r2SCAN run on MgMnSi (space group P4/nmm) finished: volume = 15.7 Å³/atom
PBEsol run on AgCuGa₂Te₃S (space group Cm), (001) plane strained biaxially by +1.5% finished: lowest optical phonon at the zone centre (negative if imaginary) = 42.88 cm⁻¹
r2SCAN run on CdBe₇S₅Se₃ (space group P3m1), (0001) plane strained biaxially by +1.5%, remaining dimensions unchanged finished: energy relative to the unstrained cell = 4.540 meV/atom, mean in-plane stress, positive in tension = 2.813 GPa
r2SCAN run on B₅P₂As₂Sb (space group R3m) finished: mean electron effective mass = 0.30 m_e